Calculated properties

| Crystal | Symmetry | System | Theory | Density of electronic states g(E) within roughly 0.4 eV on either side of the Fermi level [states/eV per atom] |
|---|---|---|---|---|
| TiCoAl5 intermetallic | P4/mmm | neutral Co antisite on the Al site (11-fold site), 28-atom supercell | HSE06 | 0.306 |